First-principles data

pristine (001) facet of m-HfO2, O atom (bonded to O and 2 Hf of the surface) of adsorbed atomic O, adsorbed at an areal density of 0.95/nm²; PBEsol ΔSCF on r2SCAN+rVV10 geometries (remark: its lab check passed, but had no case like this; the surface is metastable, as it has a lower form; less sure, as electrons probably drifted into a level that the hole pulls down); BE(O 1s) relative to E_vac of the surface prior to adsorption (single-line experimental calibration) 537.91 eV; O 1s relative binding energy (substrate line set to zero) 1.72 eV
α-cristobalite SiO2(101) with 4.9 single silanols per nm², surface O atom (bonded to Si, and to Fe of the adsorbate; 0.3 Å below the adsorbate-free surface's top heavy atom) beside the adsorbed product of the step O-Fe(C5H5)* + HCOOH → O-Fe(O2CH)* + CpH (earlier: FeCp2 binds at O-H and loses Cp as CpH), coverage 0.61 per nm²; r2SCAN ΔSCF on r2SCAN+rVV10 geometries (remark: its lab check passed, but had no case like this; the product may have lower forms; less sure, as electrons probably drifted into a level that the hole pulls down); BE(O 1s) relative to E_vac of the surface prior to adsorption (single-line experimental calibration) 536.47 eV; O 1s relative binding energy (substrate line set to zero) -1.51 eV; ΔBE_final(O 1s) vs. substrate peak -0.48 eV
hydroxylated α-Al2O3(0001) surface with 15.3 bridging OH groups per nm², surface O atom (bonded to 2 Al, and to Hf of the adsorbate; level with the adsorbate-free surface's top heavy atom; O-Al 1.82 to 1.97 Å, O-adsorbate Hf 1.90 Å) beside the adsorbed product of the step O-H* + O-HfCl3* → (O)2HfCl2* + HCl (earlier: HfCl4 binds at O-H and loses Cl as HCl), adsorbed at an areal density of 0.73/nm²; HSE06 ΔSCF on r2SCAN+rVV10 geometries (remark: its lab check passed, but had no case like this; the product may have lower forms); BE(O 1s) relative to E_vac of the surface prior to adsorption (single-line experimental calibration) 534.52 eV; O 1s relative binding energy (substrate line set to zero) 0.37 eV